Computed values

| compound | symmetry | case | theory | remark | result |
|---|---|---|---|---|---|
| F-covered Ru(0001) (1.0 F atoms per nm² on the terrace) | - | etch step *Ru + *F → RuF(g) (the Ru is an adatom, and takes F from the terrace), 1.01 nm² supercell | rev-vdW-DF2//r2SCAN+rVV10 | not checked against measurements; its electronic state is in doubt; the open-shell product is less sure; the saddle may be that of another motion | overall barrier (largest rise from any state to a later one, desorption included) 5.33 eV |
| Al2O3 on SiO2/Si(001) | - | Si atom (bonded to 4 O at 1.58 to 1.63 Å; 2.1 Å into the amorphous SiO2 from the SiO2/Al2O3 interface nearest the channel's upper face) in a stack | PBEsol ΔSCF on HSE06 geometries | atoms' shifts narrowly missed their lab check; one small model of the interface; the frozen core made Si's shifts 12% too large in test molecules; includes this model's interface dipole | core-level Si 2p binding-energy shift (relative to the mean line inside the Si) 3.46 eV; initial-state part of the Si 2p shift (relative to the mean line inside the Si) 1.42 eV; final-state (screening) part of the Si 2p shift (relative to the mean line inside the Si) 2.04 eV |
| the reaction H2O* → OH* + H* on Al/Rh-terminated RhAl(110) | - | - | optB88-vdW//rev-vdW-DF2 | not checked against measurements | reaction energy (each species adsorbed separately) -0.64 eV |
| InCu2La2 | P4/mbm, no. 127 | structure optimized with r2SCAN | LAK + Boltzmann transport with a constant mean free path | not checked against measurements | transverse orbital magnetoresistance Δρ/ρ (averaged over three axes, with field times mean free path at 100 T nm) 3.1 %; transverse orbital magnetoresistance Δρ/ρ (averaged over three axes, with field times mean free path at 1000 T nm) 56 %; longitudinal orbital magnetoresistance Δρ/ρ (averaged over three axes, with field times mean free path at 100 T nm) 1.3 %; longitudinal orbital magnetoresistance Δρ/ρ (averaged over three axes, with field times mean free path at 1000 T nm) 25 % |
| dititanium nitride | P42/mnm, no. 136 | Al diffusion by exchange with a vacancy, Ti-site substitutional–vacancy pair, vacancy also on the Ti site | DFT (r2SCAN) | not checked against measurements | solute-vacancy binding energy (positive if they attract) 0.31 eV |
| gas-phase dissociative electron attachment e⁻ + Ru(acac)2(CO)2 → Ru(acac)(CO)2 + acac⁻ | - | acac: acetylacetonato | ωB97M-V//ωB97X-D3(BJ) | not checked against measurements | thermochemical threshold energy at 0 K 0.48 eV |
| the reaction Al(CH3CH(CH2)CH3)3Cl* → Al(CH3CH(CH2)CH3)3* + Cl* on Al-terminated Al3Ta(110) | - | - | RPBE//rev-vdW-DF2 | - | activation barrier from the adsorbed reactant 0.37 eV |
| gas-phase dissociative ionization e⁻ + Ru(C4H6)(CO) → Ru(CO) + 1,3-C4H6⁺ + 2 e⁻ | - | ligand: butadiene | CCSD(T)//ωB97X-D3(BJ) | not checked against measurements; some of this molecule's thresholds have a large triples correction | thermochemical threshold energy at 0 K 11.80 eV |
| amorphous Si3N4 with 4.3 NH2 and 4.3 NH per nm² | - | reaction N-H* + HfCp(OMe)3 → N-Hf(OMe)3* + CpH (HfCp(OMe)3 = (cyclopentadienyl)trimethoxohafnium), 1.16 nm² cell, gas at 10 Pa | transition-state theory on r2SCAN+rVV10 | this method missed its lab check on sticking probabilities; its edge-sharing tetrahedra may be unusually reactive; one patch of a glass that a learned potential made; the slab has a lower form; with estimated vibrations | log10 of the prefactor of the reaction from the adsorbed state in s⁻¹ (250 °C) 13.3; log10 of the rate constant of the reaction from the adsorbed state in s⁻¹ (250 °C) 1.7 |
| polar orthorhombic Hf0.5Zr0.5O2 (space group 29) with cation-site Sc at 12.5% and compensating O vacancies on 3.12% of the O sublattice | - | film orientation (111), 0% biaxial strain, Hf14Zr14Sc4O62 simulation cell, one quasi-random structure | r2SCAN+rVV10 | not checked against measurements | calculated band gap (counting any defect levels) 4.1 eV |
| orthorhombic-phase (100) Hf0.5Zr0.5O2 on top of a-SiO2 | - | Hf atom (bonded to 6 O at 1.93 to 2.31 Å; 2.0 Å from the defect's centre; 1.4 Å into the orthorhombic Hf0.5Zr0.5O2 from the interface) at an O vacancy (charge 0; 1.8 Å into the orthorhombic Hf0.5Zr0.5O2 from the interface) in a stack | r2SCAN ΔSCF on HSE06 geometries | atoms' shifts narrowly missed their lab check; one small model of the interface; the alloy is an ordered stand-in; the frozen core made Hf's shifts 21% too large in test molecules | core-level Hf 4f binding-energy shift (relative to the mean line inside the orthorhombic Hf0.5Zr0.5O2 without the defect) -0.66 eV |
| Si at the coincidence-site interface formed by joining Mo(110) to Ti(0001) | - | Γ = 1/1.05 atoms/nm², 15:14 interface supercell, twisted by 0.4°, Ti lattice strained 1.4% and -0.6% | DFT (r2SCAN) | this method missed its lab check; an idealized interface, with no sites tried inside the Ti; the partner has distorted; the host has moments that may be an artifact | Rice-Wang change in the work of separation per solute atom (negative if embrittling) (solute on the Mo fracture surface) 0.22 eV; change in the work of separation per area (solute on the Mo fracture surface) 0.03 J/m² |
| amorphous InGaZnO4 (cooled at 3 K/ps) | - | O atom (bonded to 2 In and 2 Ga; 2.71 Å from the defect) at interstitial H (charge -1; as H on metal; nearest metals In at 1.8 Å, Ga at 2.1 Å, Ga at 2.6 Å, Ga at 2.8 Å and Ga at 2.8 Å) | DFT (r2SCAN) | such values missed their lab check; a learned potential made the glass; usually not the lowest form at this charge; includes a lasting rearrangement of the glass | quadrupole coupling C_Q of ¹⁷O -4.28 MHz; field-gradient asymmetry η 0.79 |
| wurtzite ZnO | P63mc | P on O's site, charge 0, spin 1/2, about C1 symmetry, nucleus: P with 4 Zn at 2.26 to 2.29 Å, part of the defect and with the most spin | PBEsol on HSE06 geometries | - | net spin on the atom (in its Voronoi cell) 0.445 electrons |
| zinc blende aluminum phosphide | - | C substituting for P, defects of charge -1, ignoring scattering from mobile carriers | PBEsol (partly with r2SCAN force constants) + T-matrix and Boltzmann transport | the same calculation in r2SCAN missed its lab check on dopants that give free carriers; the defect's scattering is probably a little low | threshold defect concentration (lowering the lattice thermal conductivity at 300 K by 10%) 2.4e+19 cm⁻³; threshold defect concentration (lowering the lattice thermal conductivity at 300 K by 50%) 4e+20 cm⁻³ |
| the gas-phase silylation InF3 + SiH4 → In(SiH3)F2 + HF | - | - | PBE0-D3(BJ)//ωB97X-D3(BJ) | not checked against measurements | activation enthalpy at 298 K (from separated reactants, singlet path) 66.0 kJ/mol |
| gas-phase reaction BiEt3 + NH3 → BiEt2(NH2) + C2H6 | - | - | transition-state theory on PBE0-D3(BJ) | not checked against measurements; the barrier from the reactants' complex may be much higher | log10 of the rate per molecule in s⁻¹ under 100 Pa of the co-reactant (200 °C) -16.4; log10 of the rate per molecule in s⁻¹ under 100 Pa of the co-reactant (300 °C) -13.0; log10 of the rate per molecule in s⁻¹ under 100 Pa of the co-reactant (400 °C) -10.6 |
| three-step thermal Rh ALD on Rh(211) (cyclopentadienylbis(ethylene)rhodium(I), then O2, then H2) | - | doses: 10 Pa for 2 s then 100 Pa for 10 s then 100 Pa for 10 s, with 5 s purges | a mean-field microkinetic model on optB88-vdW//rev-vdW-DF2 (worse than guessing on published processes) | this model missed its lab check; every site acts as a step edge in the model; the precursor already loosens a ligand as it lands; the model has no sink for the precursor's carbon, so any that stays limits growth; saturation is unsure, as dense layers rebuild the surface | lowest temperature of the ALD window (scanned from 50 to 400 °C) 175 °C |
| near-interface N_O with added F in a-SiO2/a-InGaZnO4 (model 2) | - | within non-crystalline InGaZnO4, 6.4 Å from interface no. 1 | hybrid DFT (HSE06) | one site in one model; a metastable level; the glass itself may hold the carrier; includes a wider rearrangement of the stack; its depth differs with its charge; this method missed its lab check | transition level above valence band of amorphous InGaZnO4 (0/-1) 2.00 eV |
| TiN(111) + 1 ML O (next-layer N sites) + 1/3 ML H (on O) | - | reaction O-H* + HfCp(OMe)3 → O-Hf(C5H5)(OMe)2* + MeOH (with further changes of bonds; HfCp(OMe)3 = (cyclopentadienyl)trimethoxohafnium), surface cell area 0.93 nm² | r2SCAN+rVV10 | not checked against measurements | reaction energy (from the separated reactants to the adsorbed products) -1.67 eV |
| gaseous C2H3Cl | - | name: chloroethylene | r2SCAN-D4//ωB97X-D3(BJ) | not checked against measurements; the ion is at best metastable | adiabatic electron affinity (the anion is in loosely held pieces) 0.03 eV |
| SiI4 adsorbed on Si(100)-(2×1), with one H on each dimer atom | - | coverage 0.85 per nm², intact | HSE06-D3//r2SCAN+rVV10 | not checked against measurements | adsorption energy (negative if bound) -0.77 eV |
| gaseous GeHMe2Cl | - | name: chlorodimethylgermane | PBE0-D3(BJ)//ωB97X-D3(BJ) | not checked against measurements; the ion is at best metastable | anion vertical detachment energy 2.06 eV |
| SiH3OH surface species on an WSi2(112) slab (tetragonal, Si-terminated) | - | - | detailed balance with unit sticking on optB88-vdW//rev-vdW-DF2 | the same calculation in rev-vdW-DF2 missed its lab check on binding energies | log10 of the desorption rate constant in s⁻¹ (200 °C) 10.6; log10 of the desorption rate constant in s⁻¹ (300 °C) 11.5; log10 of the desorption rate constant in s⁻¹ (400 °C) 12.1 |